crystal & symmetry & system & functional & remark & result \\
\hline
Nb3Ru2Al7 & Fmmm & -1.5% biaxial strain in the (100) plane & MACE-MPA-0 (machine-learned potential) & - & volume 15.5 Å³/atom \\
HfZrTiN3 & Imm2 & - & SevenNet-0 (machine-learned potential) & - & formation energy -1.76 eV/atom \\
MnFe3 & C2/m & +2% biaxial strain in the (001) plane & DFT (PBE) & doubtful & calculated band gap 0.00 eV \\
Hf3VO8 & Immm & - & PET-OMat-S (machine-learned potential) & - & bulk modulus 207 GPa \\
B2NP & P3m1 & under 6 GPa & GFN1-xTB (tight binding) & - & density of states within about 0.4 eV of the Fermi level 0.195 states/eV per atom \\
TlAlSSe & P4/mmm & - & DFT (PBE) & - & lowest optical phonon at the zone centre (negative if imaginary) -206.6 cm⁻¹ \\
GdScTe2 & R-3m & [1-100] axis strained uniaxially by +0.8% & DFT (PBEsol) & - & mean Fermi velocity 2.989 10⁵ m/s; largest spin moment on one atom 6.674 μB; energy relative to the unstrained cell 0.174 meV/atom; uniaxial stress, positive in tension 0.324 GPa \\
IrCo2Al & Immm & -1.5% uniaxial strain along [100] & DFT (PBEsol) & - & net magnetic moment 0.83 μB/atom \\
As2Te3 & - & sheet, +1.5% uniaxial strain along a shortest lattice vector & HSE06 hybrid DFT & - & ionization energy 5.06 eV \\
MnGe4Se2Te3 & I4mm & - & DFT-LDA & - & largest spin moment on one atom 4.557 μB \\
ZrMoS4 & P-6m2 & - & PET-MAD-S 1.6 (machine-learned potential) & doubtful: it includes the strain energy of another functional's geometry & formation energy -1.22 eV/atom \\
ordered W0.75Mo0.25O3 & P4 & -1.5% equibiaxial strain in (001) & DFT (PBEsol) & - & energy relative to the unstrained cell 3.515 meV/atom; mean in-plane stress, positive in tension -2.489 GPa \\